First-principles data

Pt₃Te₂ [#155] by r2SCAN+rVV10 => modulus of rigidity 39 GPa, modulus of elasticity 106 GPa
orthorhombic Bi₂SiO₅ [#36] by r2SCAN+rVV10 => modulus of rigidity 53 GPa, modulus of elasticity 133 GPa
ThPtPb [#216] by r2SCAN+rVV10 => modulus of rigidity 46 GPa, modulus of elasticity 122 GPa
Nb₄MoGe₅Sb₅ [#85] by r2SCAN => modulus of rigidity 90 GPa, modulus of elasticity 221 GPa
Y₂ThNi₂ [#12] by r2SCAN => modulus of rigidity 25 GPa, modulus of elasticity 68 GPa
PdBi [#194] by r2SCAN => modulus of rigidity 26 GPa, modulus of elasticity 72 GPa
BaLaHOF₂ [#11] by r2SCAN+rVV10 => modulus of rigidity 29 GPa, modulus of elasticity 76 GPa
RbCuTe [#194] by r2SCAN => modulus of rigidity 20 GPa, modulus of elasticity 50 GPa
Cd31CmPTe23S8 [Cm] by r2SCAN+rVV10 => modulus of rigidity 13 GPa, modulus of elasticity 36 GPa
Rh2Te2O6(TeO3) [Cc] by r2SCAN => modulus of rigidity 49 GPa, modulus of elasticity 128 GPa
TiAl₁₂ [#204] by r2SCAN => modulus of rigidity 27 GPa, modulus of elasticity 72 GPa
MgCoGa₄ [#51] by r2SCAN+rVV10 => modulus of rigidity 48 GPa, modulus of elasticity 124 GPa
SrCa(O₂)(OH)₂ [#11] by r2SCAN => modulus of rigidity 18 GPa, modulus of elasticity 48 GPa
Ag₄W₉S₁₈I₄ [#5] by r2SCAN+rVV10 => modulus of rigidity 21 GPa, modulus of elasticity 54 GPa
SbAsO₃ [#9] by r2SCAN+rVV10 => modulus of rigidity 11 GPa, modulus of elasticity 28 GPa
monoclinic Ta₆S by r2SCAN => modulus of rigidity 82 GPa, modulus of elasticity 217 GPa